Simulation summary

Crystal  Symmetry  Functional  Average nearest-neighbor distance around Zn (CN = 4) [Å]
monoclinic CaZnP  C2/m  DFT-HSE06  2.553